{"compound": "gallium nitride (GaN)", "system": "F_i–Sc_Ga, M_tot = 1 μ_B at q = 0, M_tot = 0 μ_B at q = -1", "method": "r2SCAN + one-dimensional multiphonon theory with HSE06 coupling", "remark": "one charge is never the lowest (negative U); from an extrapolated curve; other routes probably dominate; such values missed their lab check badly, and real capture can be far faster", "hole trapping cross-section at 300 K, direct multiphonon mechanism, trap charge -1 before capture [cm²]": 3.3e-20}
{"compound": "H* on Al/Ir-terminated IrAl(110) with 7.8 CH3* per nm²", "system": "surface cell area 1.02 nm²", "method": "rev-vdW-DF2", "d_min(H–Ir), adsorbate H to surface Ir [Å]": 1.63}
{"compound": "Al₇BN₈", "space_group": "Cm, No. 8", "system": "substitutional Bi impurity at the Al site, ordered alloy, Wyckoff position 4b, coordinated by 4 N at an average distance of 1.88 Å", "method": "DD-RSH-CAM", "remark": "spin-orbit coupling matters here, and is left out", "E(2+/+) - E_VBM [eV]": 2.21, "E_CBM - E(2+/+) [eV]": 3.68, "E(+/0) - E_VBM [eV]": 2.62, "E_CBM - E(+/0) [eV]": 3.28}
{"compound": "polar orthorhombic (Pca21) HfO2 with Be on 3.12% of the cation sites and compensating vacancies on 1.56% of the O sites", "system": "(111) film at +2% biaxial strain, one quasi-random Hf31BeO63 cell, uniform polarization reversal with the polar and spacer layers swapping roles", "method": "r²SCAN", "remark": "not checked against measurements", "total energy change on polarization reversal with the dopant configuration frozen [meV per formula unit]": 2.2, "spontaneous polarisation along c, taken as half the switched charge [μC/cm²]": 39.0}
{"compound": "amorphous InGaO_x (In/Ga = 1/5)", "system": "O atom (bonded to 3 Ga at 1.82 to 1.99 Å), quenched structure 6, no defects", "method": "HSE06 on r2SCAN geometries", "remark": "such values missed their lab check; a learned potential made the glass", "¹⁷O quadrupole coupling constant (C_Q) [MHz]": 5.59}
{"compound": "interstitial O near the a-HfO2/a-In3GaZn2O8 interface", "system": "depth 4.3 Å in a-In3GaZn2O8 from interface 2, q = +2: 1 In and 2 O neighbours, q = -2: 3 In and 1 Zn neighbours", "method": "HSE06", "remark": "one site in one model; this method missed its lab check", "isotropic O-17 hyperfine coupling constant of the atom with the largest spin density, charge state -1 [MHz]": -35.2}
{"compound": "bare tetragonal SrTiO3(001), SrO-ended", "system": "ordered monolayer of the phosphonic acid C4H11O3P (R-PO(OH)2 → RPO3H* + H*, R = butyl, H* on a surface anion), 4.95 molecules per nm², 3 per cell", "method": "rev-vdW-DF2", "remark": "not checked against measurements", "grafting energy per molecule from the vapour onto the ungrafted surface (favourable when negative) [eV]": -2.92, "area-normalized reaction energy with respect to the uncoated substrate and the vapor (negative values favorable) [eV/nm²]": -14.5}
{"compound": "H2O2* dissociation to OOH* + H* on PF3/Rh(111) with 3.0 PF3 species/nm²", "system": "surface cell area 1.01 nm²", "method": "harmonic transition-state theory on RPBE//rev-vdW-DF2", "remark": "any barrier to entering the layer is left out; only an estimate, as no saddle converged; further bonds break past the saddle", "log10(sr) at 300 °C, with sr the reactive sticking coefficient without blocking by the layer": -8.4}
{"compound": "hcp Ru (11-23)[1-100] symmetrical tilt grain boundary containing Mg", "system": "Ru-site substitution, solute areal density 3.63 nm⁻²", "method": "r²SCAN", "nearest-neighbor Mg-Ru distance (shortest) [Å]": 2.65, "Q_Bader of solute Mg [e]": 1.59, "segregation-induced normal expansion of the grain boundary, relative to the undecorated boundary [Å]": 0.06}
{"compound": "monoclinic HfO2(-111), hydroxylated with 2.3 singly coordinated (terminal) OH and 2.3 bridging OH per nm²", "system": "ordered monolayer of the silanetriol C12H28O3Si (O-H* + R-Si(OH)3 → O-Si(OH)2R* + H2O, R = dodecyl)", "method": "r2SCAN+rVV10 on rev-vdW-DF2 geometries", "remark": "this kind of calculation missed its lab check; the silanes aren't cross-linked; at one density or more, protons moved, so the layer isn't quite the equation's product; at one density or more, includes a rearrangement of the surface", "preferred areal density based on per-molecule energy (2.29 versus 4.58) [molecules/nm²]": 2.29}
{"compound": "InAs (F-43m) with Cl on 3.12% of the As sites (5.6×10²⁰ cm⁻³)", "system": "periodic array of neutral dopants, at the undoped r2SCAN+rVV10 lattice, site symmetry mm2, no spin-orbit coupling", "method": "TASK on r2SCAN geometries", "remark": "not checked against measurements; the host is distorted throughout the cell", "ΔE_VBM (doped minus undoped, host cores aligned) [eV]": -0.049, "unfolded weight at the valence band edge Ev [%]": 87, "VBM weight on Cl [%]": 0.7, "shift of the conduction band minimum on doping, referenced to the host atomic cores [eV]": 0.235, "retained spectral weight at the conduction band minimum (CBM) [%]": 73, "Cl contribution to the conduction band minimum [%]": 0.7}
{"compound": "Ta substituting for Cu at the Σ5 (310)[001] symmetric tilt grain boundary in θ-CuAl2", "system": "segregant areal density 1.1 nm^-2", "method": "r2SCAN + Landauer transport", "remark": "this method missed its lab check on pure metals' clean boundaries; may include another fault beside the boundary; a lower, rearranged form isn't counted; may not be converged", "ΔγGB (specific resistance change from the clean GB) [fΩ m²]": 0.286, "resistance–area product (RA) [fΩ m²]": 0.789, "mean probability of electron backscattering at the interface [%]": 42.2, "specific Landauer conductance (per unit area) [×10¹⁵ S/m²]": 0.5351}
{"compound": "zircon-type hafnium silicate", "system": "H_i–Si_Hf, charge +2, spin 1/2, about C1 symmetry, nucleus: Si with 4 O at 1.58 to 1.67 Å, 1.67 Å from the atom with the most spin", "method": "PBEsol on HSE06 geometries", "remark": "the isotropic part lacks core polarization", "²⁹Si Fermi contact term [MHz]": 22.2, "axial spin-dipolar term b of the ²⁹Si A-tensor (A∥ = a_iso + 2b) [MHz]": -0.46}
{"compound": "regular As-As bond with an added O atom near the Al2O3/As-terminated In0.5Ga0.5As(001) interface", "system": "depth 1.2 Å in the In0.5Ga0.5As, upper As-terminated (001) face against Al2O3, interface 1", "method": "HSE06", "remark": "one site in one model; the passivant doesn't stay bonded at the defect; the defect moves or rebonds away from this site", "total spin moment in charge state -2 [μ_B]": 0.00, "shortest interatomic distance from the O atom to a bonded neighbour, Al, charge state -2 [Å]": 1.721, "IAO charge of the O atom, charge state -2 [e]": -0.94}
{"compound": "N2H4* dissociation into NH2NH* + H* on the Ir(111) surface at an acac coverage of 3.1 nm⁻²", "system": "1.61 nm² cell, acac: acetylacetonate", "method": "optB88-vdW//rev-vdW-DF2", "remark": "the same calculation in rev-vdW-DF2 missed its lab check on clean surfaces' barriers; the layer has a lower arrangement that the search missed; the barrier may be too high, as the path starts above the reactants' lowest state; the search may have missed a lower arrangement of the layer; any barrier to entering the layer is left out", "ETS relative to the gas-phase reactant [eV]": -0.44}
{"compound": "Nb at the Pd site of monolayer PdSe2 in the pentagonal phase (free-standing)", "method": "r2SCAN+rVV10+SOC", "remark": "the same atoms are lower as another defect; such values missed their lab check", "E(0/-) - E_VBM [eV]": 1.39, "E_CBM - E(0/-) [eV]": 0.21, "vacuum-referenced (0/-1) charge transition level [eV]": -4.22, "E(-/2-) - E_VBM [eV]": 2.55, "E_CBM - E(-/2-) [eV]": -0.95, "vacuum-referenced (-1/-2) charge transition level [eV]": -3.05}